{"formula": "HfZr3C2N2", "sg": "Pmmm", "xc": "DFT-PBEsol", "electrical resistivity at 300 K [micro-ohm cm]": 13.3}
{"formula": "Cu2GeMgTe4", "sg": "I-42m, No. 121", "case": "under biaxial strain of +4.5% in the (001) plane, other dimensions fixed", "xc": "DFT-PBEsol", "remark": "without LO-TO splitting", "highest-frequency Γ mode without LO–TO splitting [cm-1]": 220}
{"formula": "AlAuHf", "sg": "Amm2, No. 38", "xc": "DFT-r2SCAN", "remark": "doubtful: the cells may differ in a second way, such as a distortion that only some of them made, so their differences needn't come from the stated change", "density of states N(E) averaged over approximately EF ± 0.4 eV [states/eV per atom]": 0.477, "highest Γ-point phonon frequency of the simulation cell [cm-1]": 348.6}
{"formula": "CaF6Sn", "sg": "P312, No. 149", "case": "pressurized to 8 GPa", "xc": "GW (G0W0@PBE)", "computed lowest direct band-gap energy E_dir [eV]": 9.779}
{"formula": "Y3CuPbS7", "sg": "P63", "xc": "PET-MAD-S 1.6 (machine-learned potential)", "remark": "without LO-TO splitting", "highest-frequency Γ mode without LO–TO splitting [cm-1]": 352}
{"formula": "BaSiZn", "sg": "P6_3/mmc, No. 194", "xc": "DFT-PBEsol", "ΔEf [eV/atom]": -0.40}
{"formula": "chalcopyrite zinc tin nitride", "case": "pressurized to 2.5 GPa", "xc": "DFT (LDA)", "remark": "without LO-TO splitting", "highest-frequency Γ mode without LO–TO splitting [cm-1]": 657}
{"formula": "Pt3SSe2Te3", "sg": "R3, No. 146", "xc": "r2SCAN+D3(BJ)", "crystallographic density Dx [g cm⁻³]": 9.698, "⟨dNN⟩ [Å]": 2.559, "lattice parameter a [Å]": 6.710, "lattice parameter c [Å]": 15.26, "average distance from Se to its 3 nearest neighbors [Å]": 2.585, "average distance from Te to its 3 nearest neighbors [Å]": 2.637}
{"formula": "GePb2SSe2", "sg": "Imm2, No. 44", "xc": "DFT-r2SCAN", "computed lowest direct band-gap energy E_dir [eV]": 0.575}
{"formula": "PtV", "sg": "P4/mmm, No. 123", "case": "under biaxial strain of +4.5% in the (100) plane, other dimensions fixed", "xc": "DFT-HSE06", "remark": "without LO-TO splitting", "highest-frequency Γ mode without LO–TO splitting [cm-1]": 175}
{"formula": "Ag4CaZn", "sg": "F-43m, No. 216", "xc": "DFT-PBEsol", "ΔEf [eV/atom]": -0.11}
{"formula": "CaCu2Sn2", "sg": "C2/m, No. 12", "xc": "DFT-r2SCAN", "shortest bond length from Ca to its first coordination sphere [Å]": 3.103, "maximum first-shell Ca–neighbour separation r_max [Å]": 3.820}